Simulation summary

When an inhibitor layer of aniline (bound by aniline + OH* → C6H6N* + H2O) on amorphous SiO2 with 4.1 OH per nm² (1.45 nm² cell) is calculated with optB88-vdW//r2SCAN+rVV10 (remark: r2SCAN+rVV10 missed its lab check on layers' densities and losses; one patch of a glass that a learned potential made; the full layer is unfavourable at 200 °C and 100 Pa; the slab has a lower form; this layer may not form), the saturation coverage (until sites run out or further molecules gain over 0.5 eV less than the first) is 3.4 molecules per nm². We ran optB88-vdW//r2SCAN+rVV10 on an inhibitor layer of 3-hexyne (bound by hexyne → C6H9* + ½ H2) on bare TiN(100) slab (slab cell with a surface area of 1.78 nm²) (remark: r2SCAN+rVV10 missed its lab check on layers' densities and losses; its electronic state is in doubt) and found that its saturation coverage (until sites run out or further molecules gain over 0.5 eV less than the first) is 2.8 molecules per nm².